Computed values

We ran HSE06-D3(BJ)//r2SCAN+rVV10 with a CCSD(T) cluster correction on the etch step (*O)3Si(OCH3) + HF(g) + H2O(g) → (*O)3SiF + CH3OH(g) + H2O(g) (HF replacing OCH3, with H2O as the proton's relay) on low-cristobalite SiO2(101) with 4.9 OCH3 per square nanometre (1.63 nm² supercell) (remark: r2SCAN+rVV10 missed its lab check on barriers) and found that its E(TS) − E(adsorbed reactants) is 1.12 eV, its E(TS) − E(separated reactants) is 0.12 eV, its reverse activation barrier with respect to the adsorbed final state is 0.35 eV and its overall energy barrier (largest increase from any state to a subsequent one, including desorption) is 1.12 eV.

When rock salt AlN with Sr on 8.33% of the cation sites and Ti on 8.33% of the cation sites (stress-free, one quasi-random Al40Sr4Ti4N48 cell) is calculated with HSE06 on r2SCAN+rVV10 geometries (remark: not checked against measurements), the VBM relative to wurtzite, aligned at the anions is 0.10 eV and the conduction band minimum relative to that of the wurtzite phase, anion-aligned is -0.05 eV.